crystal	symmetry	functional	minimum distance from Hf to any other atom [Å]
monoclinic Hf3N4	No. 12	r2SCAN meta-GGA	2.099